First-principles data

PBEsol on HSE06 geometries predicts that Mo on C's site in C (Fd-3m) (charge +1, spin 1/2, about C2v symmetry, nucleus: C with 4 C at 1.50 to 1.56 Å, 2.57 Å from the atom with the most spin, mean of 4 alike) has an isotropic ¹³C hyperfine coupling a of 30.7 MHz, an axial ¹³C hyperfine coupling b (A∥ = a + 2b) of 2.56 MHz and a net spin on the atom (in its Voronoi cell) of 0.019 electrons. r2SCAN on HSE06 geometries gives a molybdenum-on-silicon substitution in 3C-SiC (F4̄3m, #216) (3C polytype, charge 0, spin 1, about Td symmetry, nucleus: C with 4 Si at 1.89 Å, 3.62 Å from the atom with the most spin, mean of 12 alike) (remark: in a test radical the isotropic part was over 25% off the all-electron value) an isotropic ¹³C hyperfine coupling a of -0.26 MHz and an axial ¹³C hyperfine coupling b (A∥ = a + 2b) of 0.37 MHz.